Simulation summary

zinc-blende tin carbide
functional: rSCAN
formation energy: 0.70 eV per atom

PdNiIn<sub>2</sub>Sn<sub>4</sub> (space group P-3m1)
functional: SevenNet-l3i5 (machine-learned potential)
formation energy: -0.21 eV per atom

Na2MgSn (space group P63/mmc), -3% biaxial strain in the (0001) plane
functional: PET-OMat-S (machine-learned potential)
lowest zone-centre optic mode frequency (negative when imaginary): 46.83 cm^-1

B2 TiPt (space group Pm-3m)
functional: DFT (PBE)
unit cell dimension a: 3.177 Å
mass density: 12.58 g/cm^3
average distance from each atom to its closest neighbor: 2.752 Å
measured: a = 3.192 Å (B2)